formula	theory	remark	thermodynamic threshold (T = 0 K) [eV]
capture of a free electron by vapor-phase AsCl$_2$(NiPr$_2$) with dissociation to AsCl$_2$⁻ + NiPr$_2$	PBE0-D3(BJ)//ωB97X-D3(BJ)	not checked against measurements; a ground state's spin is unsure	0.78
gas-phase dissociative ionization e⁻ + Nb(O)H(OiPr)2 → NbH(OiPr)2 + O⁺ + 2 e⁻	PBE0-D3(BJ)//ωB97X-D3(BJ)	not checked against measurements	21.25